{"formula": "tetragonal CuNaO", "sg": "I4/mmm", "xc": "DFT (PBEsol)", "formation energy [eV/atom]": -0.98}